{"compound": "cubic Rb4SnS4", "space_group": "P-43m", "method": "PET-MAD-S 1.6 (machine-learned potential)", "min. optical phonon freq. at Γ (imag. as negative) [cm⁻¹]": 49.67}
{"compound": "rhombohedral InAl3PAs3", "space_group": "R3m", "method": "r²SCAN", "calculated smallest valence-to-conduction band gap at the same k-point [eV]": 1.426}
{"compound": "monoclinic NaAu3S2", "space_group": "C2/m", "method": "PBE", "volume per atom [Å³/atom]": 25}
{"compound": "monoclinic Pt3PdGe2Si2", "space_group": "Pm", "system": "biaxially strained by +1.5% in the (010) plane", "method": "revPBE", "calculated energy band gap [eV]": 0.0}
{"compound": "cubic Laves phase HfCo2", "system": "+3% [001] uniaxial strain", "method": "optB88-vdW", "electronic density of states near the Fermi level (within about 0.2 eV) [states/eV per atom]": 1.369, "spin polarization ratio near the Fermi energy [%]": -26.46, "maximum atom-resolved spin moment [μ_B]": 0.552}
{"compound": "tetragonal AlCu", "space_group": "P4/mmm", "system": "biaxially strained by +1.5% in the (001) plane", "method": "PBEsol", "remark": "without LO-TO splitting", "ω_max(Γ) [cm⁻¹]": 253}
{"compound": "orthorhombic Sr2NiGe3", "space_group": "Pnnm", "method": "PBE", "lattice parameter a [Å]": 11.76, "b lattice parameter [Å]": 12.56, "c lattice constant [Å]": 3.968}
{"compound": "Re3S4Se2", "system": "sheet", "method": "PBE", "remark": "doubtful", "WF [eV]": 4.1}
{"compound": "PtAg3", "space_group": "Cmmm", "method": "LDA", "formation energy per atom [eV per atom]": 0.0}
{"compound": "tetragonal Sr2TiRuO6", "space_group": "I4/m", "system": "(001) in-plane biaxial strain of +1.6%, no out-of-plane cell relaxation", "method": "PBEsol", "remark": "doubtful: the run may have ended in a false, metastable or unconverged electronic or spin state", "electronic density of states near the Fermi level (within about 0.2 eV) [states/eV per atom]": 0.570, "maximum atom-resolved spin moment [μ_B]": 0.001}
{"compound": "rhombohedral Na2CdSe2O6", "space_group": "R-3m", "method": "HSE06@PBE", "calculated energy band gap [eV]": 5.4}
{"compound": "tetragonal BaAg2V2O7", "space_group": "I4/mmm", "method": "PBE+U", "formation energy per atom [eV per atom]": -1.9}